First-principles data

| Crystal | System | Method | d_min(N–Mo), adsorbate N to surface Mo [Å] |
|---|---|---|---|
| atomic nitrogen adsorbed on molybdenum (110) with C6H6 preadsorbed at 1.7 per nm² | 1.75 nm² cell | rev-vdW-DF2 | 1.96 |